First-principles data

PBEsol+SOC predicts that IrCo$_{2}$Ni$_{2}$ in P4/m ((1,1) superlattice) has a net magnetic moment of 0.89 μB/atom.
DFT-r2SCAN predicts that GdLuO$_{3}$ in P$\bar{3}$m1 ((2,2) superlattice) has a net magnetic moment of 1.40 μB/atom.
MS0 gives RuPtCoNi$_{2}$Al$_{3}$ in R3m ((1,1) superlattice) a net magnetic moment of 0.36 μB/atom.
DFT-r2SCAN gives MnSeS in P3m1 ((1,1) superlattice) a net magnetic moment of 1.00 μB/atom.
DFT-PBEsol predicts that Sc$_{2}$IrCo in Fm$\bar{3}$m has a net magnetic moment of 0.06 μB/atom.
PBEsol+SOC gives L12 MnNi$_{3}$ in Pm$\bar{3}$m a net magnetic moment of 1.13 μB/atom. When MnNi3 (Pm-3m) is measured, the saturation moment per atom is 1.1 μB (Cu3Au type, 0 K, ordered state).
DFT-PBEsol predicts that Fe$_{2}$PtPdSiGe in P4mm ((2,2) superlattice) has a net magnetic moment of 0.61 μB/atom.
DFT-PBEsol predicts that Ta$_{2}$RhAuCo$_{2}$Cd$_{2}$ in P$\bar{4}$m2 ((2,2) superlattice) has a net magnetic moment of 0.14 μB/atom.
DFT-r2SCAN gives TbYCuInC in Pmm2 (2 + 2 superlattice) a net magnetic moment of 1.23 μB/atom.
LAK predicts that CrCoSi in P6$_{3}$/mmc has a net magnetic moment of 1.03 μB/atom.
DFT-r2SCAN predicts that FeCo$_{2}$Al in Fm$\bar{3}$m has a net magnetic moment of 1.25 μB/atom. Experimentally, FeCo2Al (Fm-3m) has a saturation moment per atom of 1.38 μB (at 4.2 or 5 K).
BEEF-vdW predicts that CeSeCl in P4/nmm has a net magnetic moment of 0.33 μB/atom.